Simulation summary

Within DFT-PBEsol, adsorbed atomic Si on the (0001) surface of Ru [P63/mmc] (unreconstructed, with the A step (close-packed, with a square microfacet), on the vicinal (01-19) surface with terraces 10.5 Å wide on average, between A and B steps in turn, one Si per 8.1 Å of step, with Si at the step, in an hcp hollow, bonded to 1 Ru of the terrace and 2 Ru of the step's edge) is found to have a height above the unrelaxed step edge of 1.55 Å, an offset from the unrelaxed step edge towards the lower terrace of -0.76 Å and a shortest Si-Ru distance of 2.32 Å.